{"compound": "BaSrSi", "space_group": "Pnma", "method": "r²SCAN", "heat of formation [eV atom⁻¹]": -0.47}
{"compound": "orthorhombic As1 Ga3 N1 P1", "space_group": "Imm2, no. 44", "method": "SevenNet-0 (machine-learned potential)", "heat of formation [eV atom⁻¹]": -0.19}